Calculated properties

Q: What does DFT (r2SCAN) give for a Zn atom (bonded to 4 O and 1 H; to 4 O without the defect; 1.90 Å from the defect) at an O vacancy holding one H (charge -1; as H on metal; the missing O was bonded to 1 In and 3 Zn; nearest metals In at 1.4 Å, Zn at 2.2 Å, Zn at 2.4 Å, Zn at 3.0 Å and In at 3.2 Å) in InGaZnO$_{4}$ in the amorphous phase (remark: not checked against measurements; a learned potential made the glass; metals trap two of the electrons, and in HSE06 such forms are almost never as stable as charge +1; includes a lasting rearrangement of the glass; without the cell's charged background, about 0.2 eV higher per unit of positive charge; with the core hole its sign may differ)?
A: The Zn 1s binding energy shift without final-state effects, relative to the Zn average in the defect-free film is -0.12 eV and the initial-state Zn 1s core-level binding energy shift relative to the same atom in the defect-free structure is -0.16 eV.

Q: What does DFT (r2SCAN) give for a Zn atom (bonded to 4 O; 2.52 Å from the defect) at an O vacancy holding two H (charge +2; as one H on metal and a hydroxyl; the missing O was bonded to 1 Ga and 3 Zn; nearest metals Ga at 1.8 Å, Zn at 2.1 Å, Zn at 2.3 Å, Zn at 2.8 Å and Zn at 3.3 Å) in amorphous In-Ga-Zn-O (In:Ga:Zn = 1:3:6) (remark: not checked against measurements; a learned potential made the glass; the structure isn't a minimum in HSE06; without the cell's charged background, about 0.2 eV higher per unit of positive charge; with the core hole its sign may differ)?
A: The Zn 1s binding energy shift without final-state effects, relative to the Zn average in the defect-free film is -0.02 eV and the initial-state Zn 1s core-level binding energy shift relative to the same atom in the defect-free structure is 0.25 eV.

Task: estimate the DFT (r2SCAN) result for a Zn atom (bonded to 4 O; 2.63 Å from the defect) at interstitial H (charge -1; as a hydroxyl; nearest metals Zn at 2.5 Å, Zn at 2.5 Å, Zn at 2.5 Å, Zn at 2.6 Å and Zn at 3.1 Å) in amorphous In-Ga-Zn-O (In:Ga:Zn = 1:1:4) (remark: not checked against measurements; a learned potential made the glass; metals trap two of the electrons, and in HSE06 such forms are almost never as stable as charge +1; without the cell's charged background, about 0.2 eV higher per unit of positive charge; with the core hole its sign may differ).
Answer: Zn 1s binding energy shift without final-state effects, relative to the Zn average in the defect-free film -0.14 eV and initial-state Zn 1s core-level binding energy shift relative to the same atom in the defect-free structure -0.05 eV